Computed values

| compound | system | method | remark | result |
|---|---|---|---|---|
| OH-covered bixbyite-type In₂O₃(111) with 3.4 nm⁻² bridge-bonded OH, after one-for-one Cl-for-OH exchange of 3.4 OH nm⁻² | removal of one surface atom as InCl3(g), A = 1.78 nm² per surface cell | rev-vdW-DF2//r2SCAN+rVV10 | not checked against measurements; an upper bound | E_rem, lowest value among the sites found, any ligands sourced from the surface 5.40 eV |
| amorphous multicomponent oxide with In, Ga and Zn cations in a mole ratio of 3:1:2 | In atom (neighbours O at 2.15, 2.17, 2.17, 2.21, 2.24 and 2.31 Å; nearest metal Zn at 3.14 Å; 4.86 Å from the defect) at an O vacancy (charge +1; the missing O was bonded to 2 In and 1 Ga; nearest metals Ga at 1.7 Å, In at 2.2 Å, In at 2.4 Å, Ga at 3.2 Å and Zn at 3.4 Å) | HSE06 on r2SCAN geometries | not checked against measurements; a learned potential made the glass; it may ionize in a larger cell; this method's Ga and In couplings were 30 to 70% too small in two measured radicals; the isotropic part lacks core polarization; this form is never the stable one in HSE06 | ¹¹⁵In isotropic hyperfine coupling constant 57.1 MHz; principal value of A(¹¹⁵In) with the smallest magnitude 55.4 MHz; middle eigenvalue of the In-115 hyperfine matrix (ordered by magnitude) 55.7 MHz; largest-magnitude eigenvalue of the In-115 hyperfine matrix 60.3 MHz |